Calculations on copper(I) nitride [Pm-3m, no. 221] (+2.4% equibiaxial strain in (110), other strain components zero) with PBEsol+U yield an energy relative to the unstrained cell of 11.97 meV/atom and a mean in-plane stress, positive in tension of 5.446 GPa.

Calculations on Sr3Bi2Se6 [R-3m, no. 166] (-1.5% [1-100] uniaxial strain, lateral dimensions fixed) with rVV10 yield an energy relative to the unstrained cell of 1.751 meV/atom and a uniaxial stress, positive in tension of -1.239 GPa.